First-principles data

r2SCAN+rVV10 run on H-covered Si(110), reaction BCl3(g) + H* → BCl2* + HCl(g) (exchange with a surface group; the two bonds swap partners) at a surface Si atom, 1.25 nm² cell finished: bond distance of the new B-Si bond in the product state = 2.03 Å